tetragonal GeS2 (space group I-42d, #122), -1% biaxial strain in the (110) plane; PBE0@PBE; calculated minimum direct band gap 4.401 eV